DFT (r2SCAN) predicts that rubidium tin fluoride (Rb3SnF7) (Cm, no. 8) has a 4p orbital population per Rb atom (occupied states) of 6.0, a rubidium 4p band centre (filled states only, valence band top at zero) of -7.63 eV, a 5s orbital population per Sn atom (occupied states) of 0.6, a tin 5s band centre (filled states only, valence band top at zero) of -5.72 eV, a 5p orbital population per Sn atom (occupied states) of 0.7 and a tin 5p band centre (filled states only, valence band top at zero) of -3.49 eV.
r2SCAN+rVV10 gives rubidium barium vanadium sulfide (RbBaVS4) (P21/m, no. 11) a 4p orbital population per Rb atom (occupied states) of 6.0, a rubidium 4p band centre (filled states only, valence band top at zero) of -9.88 eV, a 5p orbital population per Ba atom (occupied states) of 6.0, a barium 5p band centre (filled states only, valence band top at zero) of -11.93 eV, a 3d orbital population per V atom (occupied states) of 3.7 and a vanadium 3d band centre (filled states only, valence band top at zero) of -2.32 eV.
DFT (r2SCAN) gives TiGaAl2 intermetallic (I4/mmm, no. 139) a 3d orbital population per Ti atom (occupied states) of 3.1, an occupied Ti 3d band center relative to the Fermi level of -1.44 eV, a 4s orbital population per Ga atom (occupied states) of 1.2, an occupied Ga 4s band center relative to the Fermi level of -6.04 eV, a 4p orbital population per Ga atom (occupied states) of 2.1 and an occupied Ga 4p band center relative to the Fermi level of -3.57 eV.
r2SCAN+rVV10 gives ScPTe (Pmm2, no. 25) a 3d orbital population per Sc atom (occupied states) of 1.9, an occupied Sc 3d band center relative to the Fermi level of -2.31 eV, a 3p orbital population per P atom (occupied states) of 3.6, an occupied P 3p band center relative to the Fermi level of -4.18 eV, a 5s orbital population per Te atom (occupied states) of 1.8 and an occupied Te 5s band center relative to the Fermi level of -10.64 eV.
DFT (r2SCAN) gives FeGeOTe (P212121) a 3d orbital population per Fe atom (occupied states) of 6.3, an iron 3d band centre (filled states only, valence band top at zero) of -3.27 eV, a 4s orbital population per Ge atom (occupied states) of 1.7, a germanium 4s band centre (filled states only, valence band top at zero) of -7.11 eV, a 4p orbital population per Ge atom (occupied states) of 1.7 and a germanium 4p band centre (filled states only, valence band top at zero) of -4.16 eV.
DFT (r2SCAN) gives Pt2Ag4Au5 intermetallic (C2/m, no. 12) a 5d orbital population per Pt atom (occupied states) of 9.1, an occupied Pt 5d band center relative to the Fermi level of -2.64 eV, a 4d orbital population per Ag atom (occupied states) of 9.9, an occupied Ag 4d band center relative to the Fermi level of -4.62 eV, a 5d orbital population per Au atom (occupied states) of 9.8 and an occupied Au 5d band center relative to the Fermi level of -4.33 eV.
DFT (r2SCAN) gives YNiIn intermetallic (P-62m, no. 189) a 4d orbital population per Y atom (occupied states) of 2.2, an occupied Y 4d band center relative to the Fermi level of -2.05 eV, a 3d orbital population per Ni atom (occupied states) of 8.9, an occupied Ni 3d band center relative to the Fermi level of -1.59 eV, a 5s orbital population per In atom (occupied states) of 1.1 and an occupied In 5s band center relative to the Fermi level of -5.89 eV.
DFT (r2SCAN) gives EuPaP2 (R-3m) a 5d orbital population per Eu atom (occupied states) of 1.7, a 4f orbital population per Eu atom (occupied states) of 6.8, an occupied Eu 4f band center relative to the Fermi level of -0.39 eV, a 6d orbital population per Pa atom (occupied states) of 2.9, a 5f orbital population per Pa atom (occupied states) of 1.5 and an occupied Pa 5f band center relative to the Fermi level of -1.58 eV.
DFT (r2SCAN) gives calcium platinum gallium germanide (Ca2Pt2Ga3Ge) (Cm, no. 8) a 4s orbital population per Ge atom (occupied states) of 1.5, an occupied Ge 4s band center relative to the Fermi level of -8.72 eV, a 4p orbital population per Ge atom (occupied states) of 3.1 and an occupied Ge 4p band center relative to the Fermi level of -3.30 eV.
r2SCAN+rVV10 gives C4H8Br2O2Zn (P21/c, no. 14) a 2p orbital population per O atom (occupied states) of 4.5, an oxygen 2p band centre (filled states only, valence band top at zero) of -4.50 eV, a 4p orbital population per Br atom (occupied states) of 5.6 and a bromine 4p band centre (filled states only, valence band top at zero) of -0.76 eV.
DFT (r2SCAN) gives Na2YInO4 (P2/m) a 2p orbital population per O atom (occupied states) of 5.1 and an oxygen 2p band centre (filled states only, valence band top at zero) of -1.12 eV.
DFT (r2SCAN) predicts that rubidium silver hafnium fluoride (RbAg2HfF8) (C2/m, no. 12) has a 4p orbital population per Rb atom (occupied states) of 6.0, a rubidium 4p band centre (filled states only, valence band top at zero) of -8.79 eV, a 4d orbital population per Ag atom (occupied states) of 9.6, a silver 4d band centre (filled states only, valence band top at zero) of -1.83 eV, a 5d orbital population per Hf atom (occupied states) of 1.4 and a hafnium 5d band centre (filled states only, valence band top at zero) of -5.03 eV.
r2SCAN+rVV10 gives Np(PO4)F2 (Pmmn) a 6d orbital population per Np atom (occupied states) of 1.4, a neptunium 6d band centre (filled states only, valence band top at zero) of -4.98 eV, a 5f orbital population per Np atom (occupied states) of 3.5, a neptunium 5f band centre (filled states only, valence band top at zero) of -2.05 eV, a 3p orbital population per P atom (occupied states) of 1.0 and a phosphorus 3p band centre (filled states only, valence band top at zero) of -6.06 eV.
DFT (r2SCAN) predicts that silver palladium telluride (AgPdTe) (P4/nmm, no. 129) has a 5p orbital population per Te atom (occupied states) of 4.4 and an occupied Te 5p band center relative to the Fermi level of -3.84 eV.
DFT (r2SCAN) predicts that BaPd4In6 intermetallic (I-42m, no. 121) has a 5p orbital population per In atom (occupied states) of 2.0 and an occupied In 5p band center relative to the Fermi level of -2.68 eV.
DFT (r2SCAN) predicts that Sr2NiAl4Ge2 (I4/mmm) has a 4p orbital population per Ge atom (occupied states) of 3.6 and an occupied Ge 4p band center relative to the Fermi level of -2.89 eV.
DFT (r2SCAN) gives CaPdAsO6 (P312, no. 149) a 4d orbital population per Pd atom (occupied states) of 7.7, an occupied Pd 4d band center relative to the Fermi level of -4.11 eV, a 4s orbital population per As atom (occupied states) of 0.6, an occupied As 4s band center relative to the Fermi level of -9.14 eV, a 4p orbital population per As atom (occupied states) of 1.1 and an occupied As 4p band center relative to the Fermi level of -5.43 eV.
r2SCAN+U predicts that manganese(II) arsenate (Mn3(AsO4)2) (P21/c, no. 14) has a 3d orbital population per Mn atom (occupied states) of 5.1, a manganese 3d band centre (filled states only, valence band top at zero) of -2.64 eV, a 4s orbital population per As atom (occupied states) of 0.5, an arsenic 4s band centre (filled states only, valence band top at zero) of -9.83 eV, a 4p orbital population per As atom (occupied states) of 1.2 and an arsenic 4p band centre (filled states only, valence band top at zero) of -6.22 eV.
r2SCAN+U+rVV10 gives indium vanadium bromide (InVBr3) (Pnma, no. 62) a 5s orbital population per In atom (occupied states) of 1.9, an indium 5s band centre (filled states only, valence band top at zero) of -2.94 eV, a 5p orbital population per In atom (occupied states) of 0.9, a 3d orbital population per V atom (occupied states) of 3.7, a vanadium 3d band centre (filled states only, valence band top at zero) of -1.20 eV and a 4p orbital population per Br atom (occupied states) of 5.4.
r2SCAN+U predicts that AgCrOF4 (P-1) has a 4d orbital population per Ag atom (occupied states) of 9.4, an occupied Ag 4d band center relative to the Fermi level of -2.82 eV, a 3d orbital population per Cr atom (occupied states) of 3.8, an occupied Cr 3d band center relative to the Fermi level of -3.80 eV, a 2p orbital population per O atom (occupied states) of 4.6 and an occupied O 2p band center relative to the Fermi level of -3.52 eV.
DFT (r2SCAN) predicts that magnesium indium germanide (MgInGe) (P-62m, no. 189) has a 4p orbital population per Ge atom (occupied states) of 3.4 and an occupied Ge 4p band center relative to the Fermi level of -3.02 eV.
DFT (r2SCAN) gives LaAgHg intermetallic (P-6m2, no. 187) a 5d orbital population per La atom (occupied states) of 2.5, an occupied La 5d band center relative to the Fermi level of -1.93 eV, a 4f orbital population per La atom (occupied states) of 0.2, an occupied La 4f band center relative to the Fermi level of -1.39 eV, a 4d orbital population per Ag atom (occupied states) of 9.8 and an occupied Ag 4d band center relative to the Fermi level of -4.87 eV.
DFT (r2SCAN) gives GdY3Au4 intermetallic (Pm, no. 6) a 5d orbital population per Au atom (occupied states) of 9.5 and an occupied Au 5d band center relative to the Fermi level of -5.21 eV.
r2SCAN+rVV10 predicts that Na4SeS (I41/amd, no. 141) has a 4p orbital population per Se atom (occupied states) of 5.4, a selenium 4p band centre (filled states only, valence band top at zero) of -0.58 eV, a 3p orbital population per S atom (occupied states) of 5.4 and a sulfur 3p band centre (filled states only, valence band top at zero) of -0.73 eV.